Calculated properties

## orthorhombic LiCa7Ge3H3 in Pnma, native H interstitial (H_i)
r2SCAN with HSE06 band edges results
E(+1/-1) - E_VBM: 0.49 eV
E_CBM - E(+1/-1): 0.75 eV

## monoclinic ordered GeSe0.25S0.75(103) surface in Pm, terminated by Ge over 2 S, from the bulk band edges
r2SCAN+rVV10 results
ionization potential (IP): 4.81 eV

## triclinic SrCaCo(PO4)2(001) surface in P-1, terminated by Co over O
r2SCAN+U results
depth of empty surface states below the conduction band minimum: 0.33 eV
direction-averaged surface stress (tensile positive): 1.3 N/m

## ScMn2BC in Cmcm, (001) surface, ending in half a plane of ScB over Mn
r²SCAN results
direction-averaged surface stress (tensile positive): -0.2 N/m

## hexagonal ScZrAu2Ga2(0001) surface in P-6m2, terminated by Au over Ga
r²SCAN results
electron work function: 4.92 eV

## GaAl7O12 in R-3, Mg on Ga's site
DD-RSH-CAM results
remark: further charges may be stable
E(+1/0) - E_VBM: 1.57 eV
E_CBM - E(+1/0): 7.82 eV
E(0/-1) - E_VBM: 2.13 eV
E_CBM - E(0/-1): 7.25 eV

## rhombohedral ordered Ga0.5Al0.5F3(01-12) surface in R-3, terminated by F over 2 F, from the bulk band edges
r²SCAN results
ionization potential (IP): 12.20 eV

## orthorhombic ZnSnP14 in Pnma, P-site Si (Si_P), site 8d at 0.02 0.58 0.85, in the growth that favours it most
r2SCAN with HSE06 band edges results
formation energy at the VBM for charge state +1: 1.11 eV
formation energy at the VBM for charge state 0: 1.42 eV
formation energy at the VBM for charge state -1: 2.01 eV

## rock-salt HfN in Fm-3m, dilute Co solute
r²SCAN results
remark: it replaces Hf
E_sol at the solubility limit: 1.95 eV
ΔV: -2.4 Å³ per solute atom
impurity moment μ_imp: 2.0 μB

## monoclinic ZrO2, F in an interstitial position neighboring Zr-site Mg (F_i–Mg_Zr)
r²SCAN results
remark: Mg_Zr–F_i(-1) can rearrange into a lower defect; Mg_Zr–F_i can rearrange into a lower defect; F_i can rearrange into a lower defect
association energy (positive if bound) for Mg_Zr (q = 0) + F_i (q = -1) ⇌ (Mg_Zr–F_i) (q = -1): 1.44 eV

## clinopyroxene NaMnGe2O6(11-1) surface, terminated by NaO over Ge
r2SCAN+U results
μ_loc (topmost Mn atoms): 3.28 μB

## Tl3BS3 in P21/m, B on S's site, site 4f at 0.25 0.59 0.18
r2SCAN with HSE06 band edges results
zero-phonon line (ZPL) for electron capture at q = +3: 1.38 eV
lattice reorganization energy λ (e⁻ capture, initial q = +3): 0.85 eV
luminescence peak if a centre of charge +3 captures an electron radiatively: 0.53 eV
full width at half maximum of the emission band at 300 K for electron capture at charge +3: 0.50 eV

## monoclinic Cu2Al2TeS3(11-1) surface in C2, terminated by CuAlTeS over Al, from the bulk band edges
HSE06 results
E_vac − E_CBM: 3.68 eV

## rhombohedral Sr7CaPt2O12(02-21) surface in R32, terminated by O over Sr2O (out of Sr2O2) and O and, on the other side, terminated by O (out of Sr2O2) over O and Sr
r²SCAN results
average surface formation energy: 1.39 J/m2
occupied surface-state energy referenced to the valence band top: 0.58 eV
depth of empty surface states below the conduction band minimum: 1.44 eV
mean surface stress (f_xx + f_yy)/2 (tension positive): 0.6 N/m

## CaS, Schottky reaction creating one anion and one cation vacancy, rock-salt
r²SCAN results
remark: not checked against measurements
E_form for widely separated, fully ionized defects: 5.53 eV

## monoclinic Ta2PdS6 in C2/m, S vacancy defect (Vac_S), site 4i at 0.34 0 0.46
r2SCAN+rVV10 with HSE06 band edges results
remark: further charges may be stable
E(+2/+1) - E_VBM: 0.23 eV
E_CBM - E(+2/+1): 0.07 eV
E(+1/0) - E_VBM: 0.29 eV
E_CBM - E(+1/0): 0.02 eV

## tetragonal LaMnSiN(101) surface in P4/nmm, terminated by La over Mn
r²SCAN results
electron work function: 2.55 eV

## Ca2B6O11 in P21/c
r2SCAN with HSE06 band edges results
remark: only lower bounds
p-type Fermi-level pinning energy relative to the valence band maximum: 1.10 eV
n-type Fermi-level limit below the conduction band edge: 2.13 eV

## tetragonal ordered Mg0.5Zn0.5Te in P-4m2, Mg-site Li (Li_Mg), in the growth that favours it most
r2SCAN+rVV10 with HSE06 band edges results
remark: further charges may be stable
formation energy at the VBM for charge state 0: 0.97 eV
formation energy at the VBM for charge state -1: 1.35 eV

## rhombohedral Sc6MoO12 in R-3, O-site F (F_O), site 18f at 0.03 0.18 0.88, in the growth that favours it most
r2SCAN with HSE06 band edges results
remark: further charges may be stable
defect formation energy with E_F halfway between the VBM and CBM: -0.86 eV

## tetragonal AgCd2GaSe4 in I-42m, Ag-on-Cd antisite (Ag_Cd), in the growth that favours it most
r2SCAN+rVV10 with HSE06 band edges results
formation energy at the VBM for charge state 0: 0.60 eV
formation energy at the VBM for charge state -1: 1.11 eV

## monoclinic LaCO in C2/m, H in an interstitial position (H_i)
DD-RSH-CAM results
E(+1/-1) - E_VBM: 3.63 eV
E_CBM - E(+1/-1): 1.88 eV

## orthorhombic HfZrN2I2 in Pmm2
r2SCAN+rVV10 results
exfoliation energy per unit area: 15.8 meV/Å^2
per-atom exfoliation energy: 40 meV atom⁻¹
vacuum level shift ΔE_vac across the layer: 0.07 eV
layer thickness z_max − z_min from atomic coordinates: 6.28 Å

## Ge7Si9 in P1, (120) surface, ending in Ge4Si4 over Ge3Si5, from the bulk band edges
r²SCAN results
ionization potential (IP): 4.96 eV

## monoclinic Na2PdP2O7 in C2/c, O-site C (C_O), site 8f at 0.11 0.22 0.01, in the growth that favours it most
r2SCAN with HSE06 band edges results
defect formation energy with E_F halfway between the VBM and CBM: 6.86 eV

## tetragonal KBH4, B-site Ge (Ge_B)
HSE06 results
remark: further charges may be stable
E(+1/-1) - E_VBM: 5.23 eV
E_CBM - E(+1/-1): 2.17 eV

## monoclinic CrSnO4(11-1) surface in P2_1/c, terminated by O over O and Cr2Sn2O4
r²SCAN results
specific surface energy: 0.95 J/m2

## HfO2, diffusion of interstitial He, monoclinic, charge state 0
RPA+ on r2SCAN's orbitals results
remark: this method missed its lab check
migration barrier in the (1 0 0) plane: 1.81 eV

## orthorhombic Y2NbRu2(101) surface in Immm, terminated by half a plane of Nb over Y
r²SCAN results
outward relaxation of surface Nb atoms relative to the slab center: -0.19 Å

## alpha-ZrSi in Pnma, dilute limit of Ga doping
r²SCAN results
remark: it replaces Si; with a chemical potential of -1.24 eV for the replaced atom
solution energy referenced to the solute's elemental chemical potential: -0.91 eV

## double perovskite Ba2NiWO6(100) surface, terminated by O over 2 Ba, from the bulk band edges
r2SCAN+U results
ionization potential (IP): 4.19 eV

## c-BN, H in an interstitial position neighboring N-site S (H_i–S_N)
r²SCAN results
remark: S_N–H_i(+2) is lower with its parts further apart
metastable E(+2/+1) - E_VBM: 2.04 eV